| crystal | system | theory | remark | smallest bond length d(F–Al) [Å] | distance from F to its farthest bonded Al neighbor [Å] |
|---|---|---|---|---|---|
| AlN(0001) surface with three F atoms per four surface Al atoms | surface F atom (bonded to 2 Al; 0.5 Å below the adsorbate-free surface's top heavy atom) beside reacted CF2 (split into C (on Al and N) and 2 × F (on Al)), surface coverage 1.00 nm⁻² | r²SCAN+rVV10 | the slab has an unscreened polarization field; other products may be lower | 1.85 | 1.96 |